First-principles data

With HSE, we obtain for spinel cadmium indate [Fd-3m] an E<sub>form</sub> of -1.50 eV per atom.
Calculations on CsTmZnTe<sub>3</sub> [Cmcm] with revTPSS yield an E<sub>form</sub> of -1.11 eV per atom.
Calculations on KV<sub>2</sub>O<sub>4</sub>(IO<sub>3</sub>)<sub>3</sub> [Ima2] with optB86b-vdW yield an E<sub>form</sub> of -1.32 eV per atom.
Calculations on Rb<sub>4</sub>Ge(P<sub>2</sub>S<sub>6</sub>)<sub>2</sub> [C2/c] with revPBE+D3 yield an E<sub>form</sub> of -0.72 eV per atom.